Calculated properties

When the band of the antisymmetric Ge-H stretch of GeH3 bonded to Ge (2 modes per cell) at the reacting site after the step Ge2H6(g) → Ge2H5* + H* (at the two atoms of one dimer (bare Si and bare Ge)) on otherwise H-passivated Si(001)-(2×1) surface (2.4 nm² cell) is calculated with rev-vdW-DF2 (remark: the product may have lower forms), the harmonic band position averaged over modes with intensities as weights is 2072 cm-1.
When the band of the O-H stretch of OH bonded to Ga (mixed with the O-H stretch of OH bonded to In and Zr; one mode per cell) at the reacting site after the step O-ZrCl3* + H2O → O-ZrCl2(OH)* + HCl (earlier: ZrCl4 binds at O-H and loses Cl as HCl) on amorphous InGaZnO$_4$ with a surface OH density of 6.9 nm⁻² (1.2 nm² cell) is calculated with rev-vdW-DF2 (remark: such values missed their lab check in r2SCAN+rVV10; one small patch, and a learned potential made the glass; other bonds also changed, which the equation doesn't show; the product may have lower forms), the wave number (harmonic) is 3679 cm-1.